Computed values

At the LAK on r2SCAN geometries level, a Ga atom (bonded to 4 O; 3.98 Å from the defect) at an O vacancy (charge +2; the missing O was bonded to 3 Ga; nearest metals Ga at 1.9 Å, Ga at 2.1 Å, Ga at 2.4 Å, Ga at 3.5 Å and Ga at 3.5 Å) in amorphous Ga2O3 (remark: such values missed their lab check; a learned potential made the glass) shows a quadrupole interaction constant C_Q of the ⁷¹Ga nucleus of 13.3 MHz.
According to r2SCAN, a Ga atom (bonded to 4 O; 3.99 Å from the defect) at an O vacancy holding one H (charge +1; as H on metal; the missing O was bonded to 1 In and 2 Ga; nearest metals Ga at 2.0 Å, In at 2.1 Å, Ga at 3.0 Å, Ga at 3.1 Å and Ga at 3.6 Å) in a-InGaO (In:Ga = 1:5) (remark: such values missed their lab check; a learned potential made the glass) has a quadrupole interaction constant C_Q of the ⁷¹Ga nucleus of 22.1 MHz and a η$_{Q}$ of 0.60.
According to HSE06 on r2SCAN geometries, a Ga atom (bonded to 4 O; 2.80 Å from the defect) at an O vacancy (charge 0; the missing O was bonded to 3 Ga; nearest metals Ga at 1.4 Å, Ga at 1.6 Å, Ga at 2.0 Å, Ga at 2.8 Å and Zn at 3.1 Å) in a-GaZnO (Ga:Zn = 5:1) (remark: such values missed their lab check; a learned potential made the glass) has a quadrupole interaction constant C_Q of the ⁷¹Ga nucleus of -26.2 MHz.
According to r2SCAN, a Ga atom (bonded to 4 O; to 5 O without the defect; 3.95 Å from the defect) at an O vacancy with one H 2.1 Å away (charge -1; as H on metal; the missing O was bonded to 2 In and 1 Ga; the metals nearest to the vacant site are Ga at 1.6 Å, In at 2.0 Å, In at 2.2 Å, In at 3.7 Å and Ga at 3.7 Å) in a-InGaO (In:Ga = 1:1) (remark: such values missed their lab check; a learned potential made the glass; it may ionize in a larger cell; metals trap two of the electrons, and in HSE06 such forms are almost never as stable as charge +1) has a quadrupole interaction constant C_Q of the ⁷¹Ga nucleus of 20.9 MHz and a η$_{Q}$ of 0.54.
According to r2SCAN, a Ga atom (neighbours O at 1.86, 1.86, 1.96, 1.97 and 1.99 Å; nearest metal Zn at 2.87 Å; 3.83 Å from the defect) at an O vacancy (charge +2; the missing O was bonded to 2 Ga and 1 Zn; nearest metals Ga at 2.2 Å, Zn at 2.5 Å, Ga at 2.9 Å, Ga at 3.0 Å and Ga at 3.2 Å) in a-InGaZnO (In:Ga:Zn = 1:4:1) (remark: such values missed their lab check; a learned potential made the glass; includes a lasting rearrangement of the glass) has a quadrupole interaction constant C_Q of the ⁷¹Ga nucleus of -14.3 MHz and a η$_{Q}$ of 0.69.
According to LAK on r2SCAN geometries, a Ga atom (bonded to 4 O at 1.81 to 1.96 Å) (the higher in coupling of 2 such) in a-GaZnO (Ga:Zn = 2:1) (pristine, quenched model 4) (remark: such values missed their lab check; a learned potential made the glass) has a quadrupole interaction constant C_Q of the ⁷¹Ga nucleus of 25.7 MHz.
At the LAK on r2SCAN geometries level, a Ga atom (bonded to 4 O; 3.40 Å from the defect) at an O vacancy holding two H (charge 0; as two H on metals; the missing O was bonded to 2 In and 1 Ga; nearest metals In at 1.8 Å, Ga at 2.0 Å, In at 2.9 Å, Zn at 3.1 Å and In at 3.3 Å) in a-InGaZnO (In:Ga:Zn = 3:1:1) (remark: such values missed their lab check; a learned potential made the glass; includes a lasting rearrangement of the glass) shows a quadrupole interaction constant C_Q of the ⁷¹Ga nucleus of -16.9 MHz.
According to r2SCAN, a Ga atom (bonded to 4 O; 3.71 Å from the defect) at an O vacancy (charge +2; the missing O was bonded to 1 In, 1 Ga and 1 Zn; nearest metals Zn at 2.3 Å, In at 2.4 Å, Ga at 2.6 Å, In at 3.0 Å and In at 3.2 Å) in amorphous In-Ga-Zn oxide (In:Ga:Zn = 2:3:1) (remark: such values missed their lab check; a learned potential made the glass; includes a lasting rearrangement of the glass) has a quadrupole interaction constant C_Q of the ⁷¹Ga nucleus of -11.3 MHz and a η$_{Q}$ of 0.83.
At the LAK on r2SCAN geometries level, a Ga atom (bonded to 5 O; 3.85 Å from the defect) at an O vacancy holding one H (charge -1; as H on metal; the missing O was bonded to 2 In and 1 Ga; nearest metals Ga at 1.5 Å, In at 2.0 Å, In at 2.6 Å, In at 3.2 Å and Ga at 3.2 Å) in a-InGaO (In:Ga = 2:1) (remark: such values missed their lab check; a learned potential made the glass; it may ionize in a larger cell; metals trap two of the electrons, and in HSE06 such forms are almost never as stable as charge +1) shows a quadrupole interaction constant C_Q of the ⁷¹Ga nucleus of 9.0 MHz.
According to HSE06 on r2SCAN geometries, a Ga atom (bonded to 5 O; 3.85 Å from the defect) at interstitial H (charge -1; as H on metal; nearest metals Zn at 1.6 Å, Zn at 1.7 Å, Ga at 3.2 Å, Ga at 3.2 Å and Ga at 3.5 Å) in a-GaZnO (Ga:Zn = 1:1) (remark: such values missed their lab check; a learned potential made the glass; usually not the lowest form at this charge; includes a lasting rearrangement of the glass) has a quadrupole interaction constant C_Q of the ⁷¹Ga nucleus of 10.9 MHz.
According to r2SCAN, a Ga atom (bonded to 4 O; 3.04 Å from the defect) at an O vacancy with one H 2.3 Å away (charge -1; as H on metal; the missing O was bonded to 2 In and 1 Ga; the metals nearest to the vacant site are Ga at 1.4 Å, In at 1.8 Å, In at 2.2 Å, Ga at 3.3 Å and Zn at 3.5 Å) in amorphous InGaZnO$_{4}$ cooled from the melt at 3 K/ps (remark: such values missed their lab check; a learned potential made the glass; metals trap two of the electrons, and in HSE06 such forms are almost never as stable as charge +1) has a quadrupole interaction constant C_Q of the ⁷¹Ga nucleus of -25.9 MHz and a η$_{Q}$ of 0.79.
According to r2SCAN, a Ga atom (bonded to 5 O; 3.07 Å from the defect) at interstitial H (charge +1; as a hydroxyl; nearest metals Ga at 2.4 Å, Ga at 2.4 Å, Ga at 3.0 Å, Ga at 3.1 Å and In at 3.4 Å) in a-InGaO (In:Ga = 1:2) (remark: such values missed their lab check; a learned potential made the glass) has a quadrupole interaction constant C_Q of the ⁷¹Ga nucleus of -24.5 MHz and a η$_{Q}$ of 0.19.
According to LAK on r2SCAN geometries, a Ga atom (bonded to 4 O; 2.74 Å from the defect) at an O vacancy holding one H (charge +1; as H on metal; the missing O was bonded to 2 In and 1 Ga; nearest metals In at 1.9 Å, In at 2.1 Å, Ga at 2.7 Å, Ga at 3.1 Å and Ga at 3.4 Å) in a-InGaZnO (In:Ga:Zn = 3:2:1) (remark: such values missed their lab check; a learned potential made the glass) has a quadrupole interaction constant C_Q of the ⁷¹Ga nucleus of 23.6 MHz.
According to r2SCAN, a Ga atom (bonded to 4 O; 3.83 Å from the defect) at an O vacancy with one H 4.2 Å away (charge -1; as H on metal; the missing O was bonded to 4 Zn; the metals nearest to the vacant site are Zn at 1.5 Å, Zn at 1.7 Å, In at 2.1 Å, Zn at 2.7 Å and Zn at 3.3 Å) in a-InGaZnO (In:Ga:Zn = 1:1:4) (remark: such values missed their lab check; a learned potential made the glass; it may ionize in a larger cell; metals trap two of the electrons, and in HSE06 such forms are almost never as stable as charge +1) has a quadrupole interaction constant C_Q of the ⁷¹Ga nucleus of -14.3 MHz and a η$_{Q}$ of 0.77.
At the r2SCAN level, a Ga atom (bonded to 4 O; 3.36 Å from the defect) at an O vacancy with one H 2.3 Å away (charge -1; as H on metal; the missing O was bonded to 1 In, 1 Ga and 1 Zn; the metals nearest to the vacant site are Ga at 1.6 Å, In at 1.8 Å, Zn at 2.6 Å, Zn at 2.9 Å and Ga at 3.4 Å) in a-InGaZnO (In:Ga:Zn = 2:1:1) (remark: such values missed their lab check; a learned potential made the glass; metals trap two of the electrons, and in HSE06 such forms are almost never as stable as charge +1) shows a quadrupole interaction constant C_Q of the ⁷¹Ga nucleus of 17.0 MHz and a η$_{Q}$ of 0.45.
At the LAK on r2SCAN geometries level, a Ga atom (bonded to 4 O; 3.10 Å from the defect) at an O vacancy (charge +2; the missing O was bonded to 2 Ga and 1 Zn; nearest metals Ga at 2.5 Å, Zn at 2.7 Å, Ga at 2.7 Å, Ga at 2.9 Å and Ga at 3.1 Å) in a-InGaZnO (In:Ga:Zn = 1:2:1) (remark: such values missed their lab check; a learned potential made the glass) shows a quadrupole interaction constant C_Q of the ⁷¹Ga nucleus of 10.2 MHz.
According to LAK on r2SCAN geometries, a Ga atom (bonded to 4 O; to 5 O without the defect; 3.40 Å from the defect) at interstitial H (charge +1; as a hydroxyl; nearest metals Zn at 2.6 Å, Zn at 2.6 Å, Zn at 2.7 Å, Zn at 3.1 Å and Ga at 3.4 Å) in amorphous Ga-Zn oxide (Ga:Zn = 1:5) (remark: such values missed their lab check; a learned potential made the glass; includes a lasting rearrangement of the glass) has a quadrupole interaction constant C_Q of the ⁷¹Ga nucleus of 14.2 MHz.